Simulation summary

Within r²SCAN+rVV10, tetragonal RhVO<sub>4</sub> (rhodium vanadate) (I4<sub>1</sub>md) is found to have a mass density of 6.00 g/cm3, an E<sub>hull</sub> (compound itself excluded from the hull) of 18 meV/atom and a cohesive energy of the solid of 5.58 eV per atom.